DFT results

Formula  Symmetry  Theory  Remark  Average electron effective mass [m₀]
Li3BiS4  I-42m  r²SCAN  -  0.77
In2PbICl5  P1  r²SCAN  -  1.26
Ga2Al4P3As3  P-4m2  DFT-LDA  -  0.33
BaAg2F8  I422  HSE  -  3.68
Na3LiH4Se4  P1  GGA-PBEsol  -  0.36
Zr3TiF8  R3m  r²SCAN+D3(BJ)  doubtful  3.62
LaYTa2O8  C2  SG4  -  1.35
CdMg2Zn2Se5  R3m  TASK  -  0.20